GW (G₀W₀@PBEsol) predicts that F7PSi (P-1) has a calculated smallest valence-to-conduction band gap at the same k-point of 7.264 eV.